DFT results

Formula; Space group; Case; lab value; Functional; Remark; Result
2H delafossite copper indium oxide; -; (11-20) face, film 6.6 angstroms in thickness; -; PBE; -; E_vac − E_VBM 4.5 eV
rubidium calcium hydride Rb2CaH4; -; (001) film, thickness ~15 Å, F replacing the outermost H atoms; -; HSE06; -; calculated E_gap 3.7 eV
copper indium aluminum oxide Cu2InAlO4; No. 164; (10-10) face, film 8.1 angstroms in thickness; -; PBE; -; E_vac − E_CBM 4.5 eV
AsPTe3; -; neutral Te-on-P antisite (TeP) in a sheet, vs. pure elements, 30 atoms/cell; -; PBE; doubtful; E_form 0.5 eV
hafnium zirconium nitride Hf2Zr3N5; No. 71; -; -; PET-OMat-S (machine-learned potential); -; heat of formation -1.8 eV/atom
Ge2Si4W3; No. 12; -; -; RPBE; doubtful: it includes the strain energy of another functional's geometry; heat of formation -0.1 eV/atom
GeSb2Se4; -; Te at the Se position (TeSe) (site 4 of 4) in a sheet, 1 of 16 replaced; -; HSE06@PBE; doubtful: the step to a band edge, which was taken from another method's bands, may not hold here; E_vac − E_VBM 5.0 eV
h-magnesium monoxide; -; (10-10) face, film 15.2 angstroms in thickness; MgO (Fm-3m): mean surface energy 1 J/m² (298 K, in vacuum); rigid-ion Morse (force field); -; surface energy σ 1.1 J m⁻²
β-potassium bismuth disulfide; -; (11-20) face, film 6.1 angstroms in thickness; -; PBEsol; -; E_vac − E_VBM 4.2 eV
BrClNi; No. 160; sheet, 2L; -; PBE+D3(BJ); doubtful; E_vac − E_VBM 5.4 eV
InGa2Sb3; I-4m2; (100) surface, 8.7 Å film; -; PET-OMat-S (machine-learned potential); -; surface energy σ 0.4 J m⁻²
Cl3Ni3P3Te; No. 146; sheet, 1-layer slab; -; PBE+D3(BJ); doubtful; E_vac − E_F 4.3 eV
hafnium tantalum telluride HfTaTe4; No. 164; Bi at the Hf position (BiHf), 1 of 4 replaced; -; rev-vdW-DF2; -; substitution energy E_sub 3.5 eV
GeSiW; No. 107; (100) face, film 4.9 angstroms in thickness; -; r2SCAN+SOC; -; E_vac − E_F 4.9 eV
magnesium cadmium zinc sulfide MgCdZn2S4; No. 8; -; -; PBEsol; -; heat of formation -0.9 eV/atom
GaGeHSr; No. 156; -; -; SevenNet-0+D3(BJ) (machine-learned potential); -; V/N 19 Å³ per atom